First-principles data

At the RPBE level, Bi2Sn3 (#164) (remark: doubtful: it includes the strain energy of another functional's geometry) shows an enthalpy of formation of 0.13 eV/atom. According to r2SCAN, Mo2VWO8 (#47) (remark: doubtful: it includes the strain energy of another functional's geometry) has an enthalpy of formation of -2.19 eV/atom. According to PBEsol, CrNb (#166) has an enthalpy of formation of 0.44 eV/atom. According to PET-MAD-S 1.6 (machine-learned potential), NbTa3 (#65) has an enthalpy of formation of 0.00 eV/atom. At the PET-OMat-S+D3(BJ) (machine-learned potential) level, AlYN2 (#156) shows an enthalpy of formation of -1.39 eV/atom. According to rev-vdW-DF2, a sheet of Bi4SeS5 (remark: doubtful: it includes the strain energy of another functional's geometry) has an enthalpy of formation of -0.34 eV/atom. According to PBE+D3(BJ), La3Si7 (#65) (remark: doubtful: it includes the strain energy of another functional's geometry) has an enthalpy of formation of -0.37 eV/atom. According to PBEsol, Cr2VO6 (#136) has an enthalpy of formation of -2.17 eV/atom.